Computed values

Cs6PtSeI2 (P4mm), species: Cs, start: crystal / r2SCAN+rVV10 (remark: the crystal is unstable) / energy to give off solid Cs: -0.41 eV per Cs atom